1. C diffusion along the coincidence interface of Rh(111) with two sheets of graphene, matched at 13:16 surface cells, rotated by 13.9°, graphene strained by -1.6% and -1.6%: r²SCAN+rVV10 (remark: the same calculation in r2SCAN missed its lab check; an idealized interface) migration barrier of the interstitial C (along [-101]) 0.81 eV, migration barrier of the interstitial C (along [1-21]) 0.81 eV
2. C diffusion along the Σ27 (115)[1-10] symmetric tilt grain boundary in fcc Cu: PBEsol (remark: the same calculation in r2SCAN missed its lab check) migration barrier of the interstitial C (along [1-10]) 0.45 eV, migration barrier of the interstitial C (along [55-2]) 1.58 eV
3. carbon impurity diffusion along the Σ7 [-111](321) STGB of FCC gold: PBEsol (remark: the same calculation in r2SCAN missed its lab check) migration barrier of the interstitial C (along [-111]) 0.70 eV, migration barrier of the interstitial C (along [1-45]) 0.78 eV